diffusion of H along the fcc Al Σ5 (310)[001] symmetric tilt GB; RPBE (remark: the same calculation in r2SCAN missed its lab check); E_m(H_i) along [001]: 0.22 eV; E_m(H_i) along [1-30]: 0.27 eV